Simulation summary

| Formula | Symmetry | Case | Theory | Remark | Result |
|---|---|---|---|---|---|
| non-crystalline GeSe<sub>2</sub> | - | one CH4 molecule, saddle point at a single cell's diffusion bottleneck, whose center is 2.5 Å from the closest atom of the guest-free glass, closest contact d(H–Se) = 2.51 Å | r2SCAN+rVV10 | a learned potential made the glass | highest harmonic vibrational wavenumber of the guest in the rigid glass 3170 cm-1; 2nd highest guest harmonic frequency in the frozen-host approximation 3150 cm-1; 3rd highest harmonic normal-mode frequency of the gas species with the glass network fixed 3130 cm-1; ω<sub>harm</sub> of the guest (4th highest mode, fixed host) 3010 cm-1; ω<sub>harm</sub> of the guest (5th highest mode, fixed host) 1530 cm-1; ω<sub>harm</sub> of the guest (6th highest mode, fixed host) 1530 cm-1 |
| H<sub>2</sub>O<sub>2</sub> oxidation of the Si–H bond of the Si model cluster Si(SiH<sub>3</sub>)<sub>3</sub>–H in water | - | etchant 1 mol dm⁻³, 1 additional explicit solvent water, stepwise oxidation | DLPNO-CCSD(T)/CBS//B3LYP-D4 plus ωB97M-V/SMD solvation | this method missed its lab check | relative Gibbs energy of the pre-reactive complex (25 °C, separated reactants as zero) 30.8 kJ/mol; Gibbs free energy change at 25 °C from the separated reactants to transition state 1 (Si-O bond-forming step) 154.9 kJ/mol; free energy ΔG of the reaction intermediate referenced to infinitely separated reactants (adduct, 25 °C) 151.5 kJ/mol; relative free energy ΔG of transition state 2 (H–O formation with rupture of Si–H and O–O) at 25 °C with the separated reactants taken as zero 165.5 kJ/mol; Gibbs free energy of the product complex relative to the separated reactants at 25 °C -386.6 kJ/mol |
| cubic CoSi | P2<sub>1</sub>3, #198 | B20 structure, uniaxial tension along [100] | r2SCAN | - | lowest normal-mode frequency of a small supercell at tensile strain ε = 20% (centre-of-mass translations omitted, negative for an unstable mode) 3.29 THz |
| the gas-phase ligand exchange SnCl2 + Ga(CH3)3 → Sn(CH3)Cl + Ga(CH3)2Cl | - | - | collision-limit rate theory on CCSD(T)//ωB97X-D3(BJ) | not checked against measurements; no saddle was found, and the real rate may be far lower | upper-bound log₁₀[k<sub>∞</sub>(100 °C)/(cm³ molec⁻¹ s⁻¹)] -10.1; upper-bound log₁₀[k<sub>∞</sub>(200 °C)/(cm³ molec⁻¹ s⁻¹)] -9.9; upper-bound log₁₀[k<sub>∞</sub>(300 °C)/(cm³ molec⁻¹ s⁻¹)] -9.8; upper-bound log₁₀[k<sub>∞</sub>(400 °C)/(cm³ molec⁻¹ s⁻¹)] -9.7 |
| HfZrO<sub>4</sub> | Pc, #7 | Hf-site Sc adjacent to O-site C, polar orthorhombic phase, Hf and Zr in alternate (001) planes, charge +2, at a 3-fold site of O, C1 symmetry, local vibrational mode: the 2nd highest of 2, mainly a stretch of O-C | HSE06 at r2SCAN's lattice | its lab check passed, but had no case like this | harm. freq. 972 cm-1 |
| B on Si's site with added H near the interface of nitrided SiO2 on 4H-SiC(11-20) | - | 1.9 Å deep in the 4H-SiC, measured from interface 1 | HISS | one site in one model; not checked against measurements | hydrogen binding energy (positive when bound, relative to the free atom) for a charge-conserving reaction at q = +1 3.73 eV; hydrogen binding energy (positive when bound, relative to the free atom) for a charge-conserving reaction at q = 0 4.10 eV; hydrogen binding energy (positive when bound, relative to the free atom) for a charge-conserving reaction at q = -1 1.08 eV; E<sub>b</sub>(H) (free-atom reference, E<sub>F</sub> = E<sub>V</sub> of 4H-SiC, positive if bound) 3.73 eV; E<sub>bind</sub>(H) (isolated-atom reference, exothermic positive, E<sub>F</sub> at midgap of 4H-SiC) 3.34 eV; binding energy relative to an isolated H atom with the Fermi level at the conduction band minimum of 4H-SiC (positive = bound) 1.51 eV |
| gaseous SnCl(NH2)3 | - | name: triamidochlorotin | binary-encounter-Bethe (BEB) theory on Hartree-Fock orbitals with an ωB97M-V threshold | not checked against measurements | total cross section for ionization by electron impact at 10 eV 0.00446 Å²; total cross section for ionization by electron impact at 12 eV 0.726 Å²; total cross section for ionization by electron impact at 15 eV 2.30 Å² |
| pre-reaction complex of the gas-phase protolysis In(CH<sub>3</sub>O)F<sub>2</sub> + CH<sub>3</sub>OH → In(CH<sub>3</sub>O)<sub>2</sub>F + HF | - | S = 0 | ωB97X-D3(BJ) | - | scissile In–F bond distance 1.97 angstrom; In-F Mayer bond order (bond broken by the reaction) 0.77; scissile H–O bond distance 0.97 angstrom; H-O Mayer bond order (bond broken by the reaction) 0.93; In–O distance (bond formed in the reaction) 2.25 angstrom; Mayer bond order of the In–O bond formed in the reaction 0.33 |
| ferroelectric o-phase (Pca21) Hf<sub>0.5</sub>Zr<sub>0.5</sub>O<sub>2</sub> (001) layer between two grounded W (110) contacts | - | monodomain layer 8 cation planes thick, ordered cation sublattice, -2% strain along both in-plane axes, abrupt junctions, bcc W strained to be commensurate with the layer, P taken as the difference from cubic fluorite | TASK on r2SCAN+rVV10 geometries | the same calculation in r2SCAN+rVV10 missed its lab check; includes any change in the interface's bonding | n-type Schottky barrier for P away from the electrode relative to P toward it -0.43 eV |
| argutite (GeO<sub>2</sub>) | - | Ge-site As adjacent to Ge-site As, charge 0, atom: As with 6 O at 1.77 to 1.89 Å, part of the defect | PBEsol ΔSCF on r2SCAN geometries | such values missed their lab check; less sure, as charge may have moved towards the hole | As 3d core-level shift with respect to As_Ge in the +1 charge state -0.85 eV |
| β-ZrF<sub>4</sub> (100) surface | - | reaction Zr(N2H4)2* + 4 F* → Zr vacancy + ZrF4(N2H4)2(g) at a top Zr atom (originally bonded to 6 F), periodic surface cell, 1.54 nm² in area | ωB97M-V//r2SCAN+rVV10 | not checked against measurements; a state may be metastable | etch product desorption energy 4.33 eV |
| Cp adsorbed on Al/Cu-terminated η2-CuAl(001) (axes b < c < a) | - | - | optB88-vdW//rev-vdW-DF2 | the same calculation in rev-vdW-DF2 missed its lab check | formation energy relative to CH<sub>4</sub>(g) and H<sub>2</sub>(g) 4.68 eV |
| gas-phase ligand exchange Sc(Me-amd)3 + BH3 → ScH(Me-amd)2 + BH2N(C(CH3)(NCH3))(CH3) | - | Me-amd: N,N'-dimethylacetamidinate | ωB97X-D3(BJ) | - | Sc–N interatomic distance for the bond that reacts in the first reactant 2.18 angstrom; Mayer's bond order for the reacting scandium-nitrogen bond in the first-listed reactant 0.99; Hirshfeld partial charge on the Sc atom of the first reactant 0.50 e; B–H interatomic distance for the bond undergoing reaction in the second reactant 1.20 angstrom; Mayer bond order (MBO) of the reactive B–H bond in the second reactant 0.98; charge on the boron centre in the second reactant by Hirshfeld partitioning 0.18 e |
| Ta2N | P-31m | In migration by the vacancy mechanism, on Ta's site, paired with a vacancy of Ta | RPBE on r2SCAN geometries | not checked against measurements; activation energies built on it missed their lab check | migration barrier within the (001) plane 3.78 eV; E<sub>m</sub> (3D), upper bound 4.25 eV; energy of the highest solute–vacancy exchange transition state above the lowest-energy solute–vacancy pair 0.87 eV |
| Ge(111), with one H on each top Ge atom | - | etch step (*Ge)GeF3 + HF(g) + H2O(g) → *GeH + GeF4(g) + H2O(g) (HF breaking the last Ge-Ge back bond, with H2O as the proton's relay; once the site has reacted with 2 HF), 1.25 nm² cell | HSE06-D3(BJ)//r2SCAN+rVV10 | r2SCAN+rVV10 missed its lab check on barriers; a barrierless path may exist; a lower path may exist; other bonds change too | activation energy from the adsorbed state 2.21 eV; relative TS energy (separated reactants = 0) 1.35 eV |
| F-43m GaAs containing 3.4×10²⁰ cm⁻³ of Hg_Ga defects (1.56% of Ga sites) | - | neutral dopants in a periodic supercell, undoped r2SCAN lattice parameters, without SOC | LAK on r2SCAN geometries | the same calculation in HSE06 missed its lab check | BM shift (undoped host, RBA, same hole density p) 0.281 eV; Drude effective mass for an equal density of holes in the rigid bands of the undoped host 0.410 m0; bare plasma frequency ω<sub>p</sub> of the pristine host under rigid-band p-type doping to the same carrier density 1.07 eV |
| a-In–Ga–Zn–O with cation ratio In:Ga:Zn = 3:1:1 | - | O atom (bonded to 2 In and 1 Zn; 3.52 Å from the defect) at an O vacancy with one H 3.9 Å away (charge -1; as H on metal; the missing O was bonded to 2 In and 1 Zn; the metals nearest to the vacant site are Ga at 1.1 Å, Zn at 1.8 Å, Zn at 2.0 Å, In at 3.3 Å and Zn at 3.4 Å) | LAK on r2SCAN geometries | such values missed their lab check; a learned potential made the glass; it may ionize in a larger cell; metals trap two of the electrons, and in HSE06 such forms are almost never as stable as charge +1 | ¹⁷O quadrupolar coupling constant C_Q 4.08 MHz |
| NH<sub>3</sub>* + Br* → NH<sub>2</sub>* + HBr* over the Mo/Si-terminated (110) face of tetragonal MoSi<sub>2</sub> | - | - | rev-vdW-DF2 | this method missed its lab check | activation energy E<sub>a</sub> (reference: reactants adsorbed separately) 1.63 eV |
| HfO2 | Pca21 | C on O's site, on the O site with 4 Hf neighbours at a mean 2.18 Å, net spin 1 μB at charge +3 and 0 μB at charge +2 | r2SCAN | it has rearranged away from the named sites; such barriers missed their lab check, and real ones can be far lower | classical barrier for electron capture at charge state +3 (configuration-coordinate diagram) 0.83 eV; Marcus activation energy for electron capture by the defect in charge state +3 0.61 eV; classical hole capture barrier at charge +2 from the configuration coordinate diagram 0.22 eV; E<sub>b</sub> (Marcus), hole capture, q = +2 0.23 eV |
| cubic RuAl | Pm-3m, #221 | Ta randomly substituted for Al, 24% of Al sites, equivalent to 11.8 per 100 total lattice sites, no thermal vibrations, isotropic average | r2SCAN + Kubo-Greenwood on PBEsol geometries | - | residual resistivity ρ<sub>0</sub> 60.5 μΩ·cm; residual resistivity per unit defect concentration 5.1 μΩ cm per % of sites |
| zinc-blende SiGe | - | Si-site Tc, an ordered alloy, charge 0, spin 1/2, about D2d symmetry, nucleus: Si with 4 Ge at 2.40 Å, 7.85 Å from the atom with the most spin, mean of 8 alike | HSE06 | the isotropic part lacks core polarization | ²⁹Si A-tensor principal component of least magnitude 0.52 MHz; intermediate-magnitude principal value of the ²⁹Si hyperfine tensor 0.53 MHz; largest-magnitude principal value of the ²⁹Si hyperfine tensor 0.98 MHz |
| clean Si<sub>0.75</sub>Ge<sub>0.25</sub>(001)-(2×1) strained to Si (−1.0%) | - | reaction Se (adatom) + Si (top layer) → Se (top layer) + Si (adatom) (an adatom's exchange into the top layer), slab model with a 2.36 nm² lateral cell | r2SCAN+rVV10 | not checked against measurements; a bare dimer is flat rather than buckled in some state; one random arrangement of the alloy | activation energy 1.68 eV; E<sub>a</sub>,rev 1.28 eV |
| H-covered GaN(0001), with one Sc atom in the nearest like top site that isn't bonded to the site | - | reaction H* + H* → H2(g) (recombinative desorption) at two neighbouring top atoms (Ga-H and Ga-H), H coverage of 3/4 monolayer, surface supercell of 1.05 nm² | RPBE//r2SCAN+rVV10 | r2SCAN+rVV10 missed its lab check on barriers; the saddle may be that of another motion | E<sub>a</sub> from an intermediate 3.05 eV; reverse barrier height with respect to an intermediate 0.26 eV |
| the gas-phase ion-pair formation e⁻ + InMe(NMe2)2 → InMe(NMe2)⁻ + NMe2⁺ (rearranged) + e⁻ | - | - | B2GP-PLYP-D3(BJ)//ωB97X-D3(BJ) | not checked against measurements | thermochemical onset at 0 K 6.64 eV |
| an O vacancy in amorphous In-Ga-Sn-Zn oxide (In:Ga:Sn:Zn = 2:1:1:2) | - | mean over sites | DD-PBE0 | a learned potential made the glass; not checked against measurements; some of its traps are shallow in r2SCAN, and may ionise in a larger cell | transition level ε(2+/0) measured down from the CBM -0.03 eV; E<sub>c</sub> − E(+2/0), both charge states taken after any downhill hop -0.22 eV; +2/0 charge transition level below the conduction-band edge, without any site change between charge states 0.13 eV |
| the reaction Al(C2H5)3* → Al(C2H5)2* + C2H5* on Al-terminated Al3Ta(110) precovered with 5.0 I per nm² | - | 1.4 nm² cell | rev-vdW-DF2 | this method missed its lab check on clean surfaces' barriers; an adsorbed state may be short-lived; the saddle has no imaginary mode on a rigid slab | forward activation barrier from the adsorbed reactant 0.07 eV |
| gas-phase abstraction Ru(EtCp)2 + F → Ru(cyclo[C(CHCH3)CHCHCHCH])(EtCp) + HF | - | - | PBE0-D3(BJ)//ωB97X-D3(BJ) | the same calculation in ωB97M-V missed its lab check on activation energies | enthalpic barrier at 298 K from infinitely separated reactants along the doublet reaction path -133.3 kJ/mol |
| gas-phase ligand exchange Pt(acac)2 + SiH(CH3)3 → PtH(acac) + Si(CH3)3(OC(CH3)(CHC(CH3)(O))) | - | acac: acetylacetonate | ωB97X-D3(BJ) | - | entropy of the singlet transition state for step 2 of 2 relative to the separated reactants at 298 K and 1 bar -171.7 J/(mol K); zero-point correction to the barrier measured from the separated reactants for step 2 of 2 on the singlet pathway 4.5 kJ/mol |
| cubic TaC | Fm-3m, #225 | isolated [110] wire in vacuum, 0.79 nm in diameter,, Ta<sub>7</sub>C<sub>7</sub> per period, 14 atoms in total | r2SCAN | magnetic here, unlike the bulk, perhaps spuriously; functionals differ widely on its moments; another spin state competes | largest local magnetic moment on any atom 0.38 μB; lowest site magnetic moment (largest moment taken as positive) -0.02 μB; net magnetic moment per 14-atom cell (sum of atomic moments) 0.79 μB |
| the reaction W(cyclo[CCHCHCHCHCH])(C6H6)* → W(C6H6)* + cyclo[CCHCHCHCHCH]* on W(110) | - | - | r2SCAN+rVV10//rev-vdW-DF2 | the same calculation in rev-vdW-DF2 missed its lab check; an adsorbate's ring lies on the surface, and has nearly left its metal | forward activation barrier from the adsorbed reactant 1.16 eV |
| a-In–Ga–Zn–O with cation ratio In:Ga:Zn = 1:3:2 | - | O atom (of a hydroxyl; neighbours Ga at 1.95 Å (which has 4 O), Zn at 2.00 Å (5 O), Zn at 2.22 Å (4 O); H at 1.003 Å; 1.0 Å from the defect) at interstitial H (charge +1; as a hydroxyl; nearest metals Ga at 2.3 Å, Zn at 2.4 Å, Zn at 2.5 Å, Zn at 2.7 Å and Ga at 2.9 Å) | r2SCAN | not checked against measurements; a learned potential made the glass; includes a lasting rearrangement of the glass; without the cell's charged background, about 0.2 eV higher per unit of positive charge; with the core hole its sign may differ | initial-state oxygen 1s core-electron binding energy minus its mean value in the film without defects 1.25 eV; initial-state ΔBE(O 1s) vs. the same atom without the defect 0.95 eV |
| the aqueous cleavage of the Si-N bond of Si(SiH3)2(NH2)-NHSiH3 (a cluster model of silicon-rich nitride) by H3PO4 | - | 3 further explicit waters, etchant at 1 mol/L, associative path | ωB97M-V/C-PCM//B3LYP-D4 | this method missed its lab check | relative Gibbs energy of the pre-reactive complex (25 °C, separated reactants as zero) 3.6 kJ/mol; Gibbs energy change from the separated reactants to the first intermediate (adduct) at 25 °C -11.1 kJ/mol; Gibbs energy ΔG of transition state 2 (transfer of hydrogen) relative to the infinitely separated reactants at 25 °C 5.3 kJ/mol; G<sub>rel</sub> of intermediate 2 (adduct, 25 °C, reference: reactants at infinite separation) -19.7 kJ/mol; Gibbs free energy of the product complex relative to the separated reactants at 25 °C -12.2 kJ/mol |